First-principles data

F-terminated Si(110) (one F per surface Si atom), etch step (*Si)(*SiF)2SiF + MeOH(g) → (*Si)(*SiF)2Si(OCH3) + HF(g) (MeOH replacing F), 1.25 nm² surface cell by r2SCAN+rVV10 → change in outward dipole moment per cell from the initial surface to the transition state 0.67 e Å, Hirshfeld (stockholder) charge of the reacting silicon atom in the activated complex 0.17 e, Hirshfeld (stockholder) charge of the reacting fluorine atom in the activated complex -0.23 e, Hirshfeld (stockholder) charge of the reacting oxygen atom in the activated complex -0.10 e, Hirshfeld (stockholder) charge of the reacting hydrogen atom in the activated complex 0.14 e, change in outward dipole moment per cell after the reaction step and removal of any gaseous product, relative to the surface before the step 0.33 e Å